First-principles data

rev-vdW-DF2 predicts that the band of the C-C stretch of CH3 bonded to C (mixed with the C-C stretch of CH2 bonded to C and Si; one mode per cell) at the reacting site after the step O-H* + Si(nPr)Cl3 → O-Si(nPr)Cl2* + HCl on amorphous SiO2 with 4.1 OH/nm² (slab model with a cell area of 1.5 nm²) (remark: one small patch, and a learned potential made the glass; the product may have lower forms) has a mean length of the stretching bonds of 1.528 Å. rev-vdW-DF2 gives the band of the antisymmetric Ru-O stretch of O bonded to four Ru (the higher in wavenumber of 2 such; one mode per cell) at the reacting site after the step RuCp2 → Ru(C5H5)* + C5H5* on Ru(0001), with a quarter layer of O in hcp hollows (2×2) (1.0 nm² cell) (remark: another conformer than in r2SCAN+rVV10; the product may have lower forms) a mean length of the stretching bonds of 2.037 Å. r2SCAN+rVV10 gives the band of the symmetric Hf-O stretch of O bonded to Hf and Si (mixed with the Si-O stretch of O bonded to Hf and Si; one mode per cell) at the reacting site after the step O-H* + O-HfCl3* → (O)2HfCl2* + HCl (earlier: HfCl4 binds at O-H and loses Cl as HCl) on dimerized Si(100)-(2×1) slab with one Si–OH and one Si–H bond per dimer (all Si–OH on the same side of the row) (slab model with a cell area of 1.2 nm²) (remark: the product may have lower forms) a mean length of the stretching bonds of 1.921 Å, a Cartesian force constant between the bond's two atoms (along the bond) of 21.7 eV/Å² and a share of the named motion in the band of 60 %. rev-vdW-DF2 gives the band of the O-H stretch of weakly hydrogen-bonded OH bonded to Ga and W (one mode per cell) at the reacting site after the step O-H* + WF6 → O-WF5* + HF on amorphous InGaZnO4 with 6.9 OH/nm² (slab model with a cell area of 1.2 nm²) (remark: one small patch, and a learned potential made the glass; the product may have lower forms) a mean length of the stretching bonds of 0.982 Å. GGA-PBEsol gives the band of the free N-H stretch of weakly hydrogen-bonded NH2 bonded to Si (one mode per cell) at the reacting site before the step N-HfCl2(NH2)* + NH3 → N-HfCl(NH2)2* + HCl (earlier: HfCl4 binds at N-H and loses Cl as HCl, then NH3 replaces the grafted group's Cl with NH2, releasing HCl) on β-Si3N4(0001) functionalized with NH2 at 6.0/nm² and NH at 6.0/nm² (slab model with a cell area of 1.5 nm²) a mean length of the stretching bonds of 1.022 Å. r2SCAN+rVV10 predicts that the band of the Mo-O stretch of O bonded to Hf and Mo (one mode per cell) at the reacting site after the step O-MoO2Cl* + H2O → O-MoO2(OH)* + HCl (earlier: MoO2Cl2 binds at O-H and loses Cl as HCl) on hydroxylated (-111) surface of monoclinic HfO2 with 2.3 terminal OH/nm² and 2.3 bridging OH/nm² (slab model with a cell area of 1.3 nm²) (remark: the product may have lower forms) has a mean length of the stretching bonds of 1.782 Å and a Cartesian force constant between the bond's two atoms (along the bond) of 30.4 eV/Å². GGA-PBEsol predicts that the band of the C-C stretch of CH bonded to two C and Ru (the lower in wavenumber of 2 such; one mode per cell) at the reacting site after the step RuCp2 → Ru(C5H5)* + C5H5* on Ir(111) covered by a quarter monolayer of fcc-hollow O in a (2×2) structure (slab model with a cell area of 1.0 nm²) (remark: the product may have lower forms) has a mean length of the stretching bonds of 1.432 Å.